First-principles data

## Hf3TiN4 [I4/mmm], neutral C interstitial, 32-atom cell
PBE results
max. displacement of host atoms: 0.854 angstrom

## ordered Hf0.5Ti0.5Ge(010) slab [Amm2, orthorhombic], 5.7 Å film
LDA results
average DOS within approximately ±0.2 eV of the Fermi level: 0.876 states/eV per atom

## aluminum oxide(11-20) slab [R3m, rhombohedral], 6.0 Å film
PBEsol results
mean NN distance: 1.782 angstrom
film thickness measured between the outermost atomic centers: 4.955 angstrom
min. internuclear distance: 1.695 angstrom

## AlSe [C2/m], sheet, 1 layer
r²SCAN+D4 results
computed lowest direct bandgap: 3.033 eV

## Al5Cd2(100) slab [I4/mmm, tetragonal], 5.9 Å film
PW91 results
remark: doubtful
average DOS within approximately ±0.2 eV of the Fermi level: 0.370 states/eV per atom

## YGaAl2N4 [C2/m], (010) surface, 6.1 Å film
HSE06 results
computed lowest direct bandgap: 2.090 eV

## tetradymite-type Bi2Se2Te, two-dimensional (2D) nanosheet, 2 layers
rev-vdW-DF2 results
conduction band minimum below the vacuum level: 5.33 eV

## CuAl3 [Pm-3m, cubic]
PBE results
average volume per atom: 15.2 Å^3/atom

## ordered AlAs0.5Sb0.5(11-20) slab [P3m1, trigonal], 4.2 Å film
HSE06@PBE results
conduction band minimum below the vacuum level: 3.49 eV

## dibarium nitride(11-20) slab [R-3m, rhombohedral], 8.1 Å film
PBE results
average DOS within approximately ±0.2 eV of the Fermi level: 0.423 states/eV per atom

## tin, (110)-oriented slab, about 10 Å thick, with Ge for the outermost Sn
PBEsol results
work function φ: 4.61 eV

## TlAgSe [Pnma, orthorhombic], point defect Sb_Se, 1 in 8
LDA results
remark: doubtful: it includes the strain energy of another functional's geometry
substitution energy E_sub: 1.39 eV